MoPd5Pt2 (Pbam)
functional: r²SCAN
resistivity times mean free path along worst axis: 17.9 ×10⁻¹⁶ Ω m²

orthorhombic BaSrSb$_3$ (Pnna)
functional: r2SCAN+rVV10
resistivity times mean free path along worst axis: 105 ×10⁻¹⁶ Ω m²

orthorhombic La$_2$Zn$_3$Al (Fmmm)
functional: r²SCAN
resistivity times mean free path along worst axis: 25.5 ×10⁻¹⁶ Ω m²
spin polarisation of current: 14 %

tetragonal MnFeZn$_6$ (P4/mmm)
functional: r²SCAN
resistivity times mean free path along worst axis: 11.3 ×10⁻¹⁶ Ω m²
spin polarisation of current: 74 %